Formula & Space group & Functional & Static dielectric constant \\
\hline
Ca$_{4}$GeSe$_{5}$ & I4, tetragonal & DFT (PBEsol) & 22.1 \\
YSeO3F & P21/m & r²SCAN+D3(BJ)-ATM & 7.8 \\